Within DFT-r2SCAN, CsMoO3 (space group P21/m, No. 11) is found to have a maximum local spin moment of 0.902 μ_B.
Within DFT-HSE06, a thin (0001)-oriented layer of HfTa2Nb2 (slab thickness of about 10 Å, indexed in the ordered cell, Ta atoms nearest the surface replaced with Ti) is found to have a calculated electronic band gap of 0.00 eV.
Within DFT-HSE06, a thin (100)-oriented layer of RhPdAs (slab thickness of about 8 Å, indexed in the ordered cell, Rh atoms nearest the surface replaced with Ir) is found to have a D(E) averaged from about 0.2 eV below to about 0.2 eV above EF of 0.347 states/eV per atom.
Within DFT-HSE06, BaW2O6 (space group C2/m, No. 12) is found to have a calculated electronic band gap of 2.45 eV.
Within MACE-MPA-0 (machine-learned potential), MgSc2Pd3 (space group P-3m1, No. 164) is found to have a V/N of 17.5 Å^3/atom.
Ca4Bi3SbSe8F4 (space group I4mm, No. 107) was studied in SevenNet-l3i5+D3(BJ) (machine-learned potential), where its formation energy from the elements equals -1.76 eV atom⁻¹.
the TiNb2N3 (11-20) surface (space group P-6m2, No. 187) (8.7 Å thick film) was studied in r²SCAN+D3(BJ)+SOC, where its E_vac − EF equals 4.03 eV.
AlSiO3 (space group P-31m, No. 162) was studied in LAK, where its CBM effective mass equals 1.11 m_e.
The (110) surface of Ti4MnIr (space group P4/mmm) (8.5 Å film) was studied in DFT-PBEsol, where its average nearest-neighbour interatomic distance equals 2.492 Å, its separation of the film's two opposite outermost atomic planes equals 6.540 Å and its smallest interatomic separation equals 2.411 Å.
Within MACE-MPA-0 (machine-learned potential), the Mg3ScNi4 (110) surface (space group P4/mmm, No. 123) (10.9 Å thick film) is found to have an E_surf of 1.18 J m⁻².
Cu4CrSe4 (space group I-42m, No. 121) was studied in DFT-PBEsol, where its D(E) averaged from about 0.4 eV below to about 0.4 eV above EF equals 0.440 states/eV per atom, its spin polarization P close to the Fermi level equals 90.73 % and its maximum local spin moment equals 2.307 μ_B.
Cs2RbFeF6 (space group Fm-3m) was studied in DFT-HSE06, where its formation energy from the elements equals -2.86 eV atom⁻¹.
Within DFT-PBEsol, IrNi5 (space group Cm, No. 8) is found to have a smallest interatomic separation of 2.442 Å.
Eu2PBr (space group R-3m) was studied in PBEsol+SOC, where its magnetic moment equals 3.44 Bohr magnetons per atom.
Ag substituting for Rh in Rh6B2Sn3Bi2 (space group P-62m) (1 in 12) was studied in DFT-r2SCAN, where its D(E) averaged from about 0.4 eV below to about 0.4 eV above EF equals 0.431 states/eV per atom.
A germanium dopant on an antimony site (GeSb) (site 1 of 3) in In7AlAs5Sb3 (space group Pm, No. 6) (1-in-6 replacement) was studied in DFT-PBEsol, where its ΔE_sub equals 0.80 eV.